{"formula": "amorphous SiO2 slab bearing 4.1 OH per square nanometer of surface", "case": "band of the torsion of OH bonded to Hf (one mode per cell) at the reacting site before the step O-H* + O-Hf(OH)3* → (O)2Hf(OH)2* + H2O (earlier: HfCl4 binds at O-H and loses Cl as HCl, then H2O replaces the grafted group's Cl with OH, releasing HCl (three times)), 1.5 nm² per periodic cell", "xc": "r2SCAN+rVV10", "remark": "such values missed their lab check in r2SCAN+rVV10; one small patch, and a learned potential made the glass; less sure, as it couples to atoms that were held", "harmonic frequency [cm-1]": 498, "harmonic wavenumber with deuterium substituted for hydrogen [cm-1]": 360}